At the PBE level, Zr3Ni20B6 [Fm-3m] shows a total magnetic moment per atom of 0.00 μ_B/atom.

At the PBE level, an atomically thin sheet of VSe2 shows an avg. NN distance rNN of 2.505 Å, a thickness d from the bottommost to the topmost atom of 3.200 Å, an a-axis length of 3.338 Å and an average distance from the Se site to its 3 nearest neighbors of 2.505 Å.

According to r2SCAN, rhombohedral BiFeO3 [R3c, no. 161] (remark: doubtful: it includes the strain energy of another functional's geometry) has a formation energy per atom of -1.48 eV per atom.

According to PBE, tetragonal PbTiO3 [P4mm, no. 99] (+1.6% equibiaxial strain in (001), other strain components zero) (remark: doubtful: it relaxed to a cell whose proportions differ from the given one's by over 8%) has a strain energy of 5.490 meV atom⁻¹ and a ⟨σ∥⟩ (tension positive) of 3.745 GPa.